Within r2SCAN+rVV10, BaAg$_{2}$GeTe$_{4}$ in I222, no. 23 is found to have a volume of 32.0 Å³/atom. Zr$_{4}$Ti$_{2}$C$_{3}$Sb$_{3}$ in C2/c, no. 15 was studied in r2SCAN, where its volume equals 17.0 Å³/atom.